Calculated properties

PBEsol ΔSCF on r2SCAN+rVV10 geometries run on O(2×2)/Ru(0001) surface with hcp-site O at 1/4 ML coverage, C atom (bonded to 2 F and C, and to Ru of the surface) of intact adsorbed hexafluorobutadiene, coverage 0.99 per nm² (remark: its lab check passed, but had no case like this; at best metastable, as a reacted form is lower; a bond of the surface opens) finished: core-level C 1s binding energy (from the Fermi level, calibrated to one measured line) = 287.43 eV
r2SCAN ΔSCF on r2SCAN+rVV10 geometries run on hydroxylated m-HfO₂(1̄11) with terminal and bridging OH coverages of 2.3 and 2.3 nm⁻², C atom (bonded to H and 2 C, and to Hf of the surface) of intact adsorbed MgCp2, coverage 0.76 per nm² (remark: its lab check passed, but had no case like this; partly dissociated, with a bond stretched by over 18%) finished: core-level C 1s binding energy (from the vacuum level of the adsorbate-free surface, calibrated to one measured line) = 288.46 eV
r2SCAN ΔSCF on r2SCAN+rVV10 geometries run on amorphous SiO₂ surface at a coverage of 4.1 OH per nm², C atom (in C2H5S; bonded to 2 H, C and S) of the adsorbed product of the step OH* + EtSH → SEt* + H2O, coverage 0.69 per nm² (remark: its lab check passed, but had no case like this; one small patch, and a learned potential made the glass; the surface is metastable, as it has a lower form; the product may have lower forms) finished: core-level C 1s binding energy (from the vacuum level of the adsorbate-free surface, calibrated to one measured line) = 291.19 eV
PBEsol ΔSCF on r2SCAN+rVV10 geometries run on H-terminated Si(100)-(2×1) (one H per dimer atom), C atom (in C6H10; bonded to 3 H and C; one of 2 alike) of reacted 3-hexyne (inserted into a surface Si-Si bond), coverage 0.85 per nm² (remark: other products may be lower) finished: core-level C 1s binding energy (from the vacuum level of the adsorbate-free surface, calibrated to one measured line) = 289.53 eV
RPBE ΔSCF on r2SCAN+rVV10 geometries run on Mo(110) (clean surface), C atom (bonded to 3 H and N; one of 8 alike) of intact adsorbed Hf(NMe2)4, coverage 0.89 per nm² (remark: its lab check passed, but had no case like this; the hole is probably overscreened in this small cell; a charge-transfer final state, so the main line may lie higher) finished: core-level C 1s binding energy (from the Fermi level, calibrated to one measured line) = 286.46 eV
r2SCAN ΔSCF on r2SCAN+rVV10 geometries run on amorphous Al2O3 with 7.2 F per nm², C atom (bonded to H and 2 C; one of 3 alike) of intact adsorbed pyridine, coverage 0.90 per nm² (remark: its lab check passed, but had no case like this; one small patch, and a learned potential made the glass; the surface is metastable, as it has a lower form) finished: core-level C 1s binding energy (from the vacuum level of the adsorbate-free surface, calibrated to one measured line) = 292.05 eV